Simulation summary

r2SCAN+rVV10 predicts that Sb5B22N22H2Br7F2 (P1) has a mean atomic volume of 14 Å³ per atom.